Computed values

transition-state theory on rev-vdW-DF2//r2SCAN+rVV10 (no better than guessing on published processes) run on clean (001) surface of C54-phase TiSi₂ compared with an amorphous SiO₂ surface bearing 4.1 OH/nm², initial uptake of HfCl4 after the inhibitor (dimethylamino)trimethylsilane (100 Pa; a full layer wherever it stays), precursor at 10 Pa (remark: this method missed its lab check on sticking probabilities; first steps on ideal surfaces, not a film's selectivity; one patch of a glass that a learned potential made; the slab has a lower form; this approach missed its lab check on selectivity; uptake on SiO2 may be too high; uptake on TiSi2(001) is rough) finished: base-10 logarithm of the TiSi₂(001)-to-SiO₂ uptake rate ratio at 150 °C = 16.4, base-10 logarithm of the TiSi₂(001)-to-SiO₂ uptake rate ratio at 250 °C = 14.3